DFT results

orthorhombic B4CN2 (Imma) was studied in linear response in r²SCAN, where its electron-phonon coupling strength equals 0.30. Within linear response in PBEsol, hexagonal Laves phase MoBe2 is found to have an electron-phonon coupling strength of 0.37.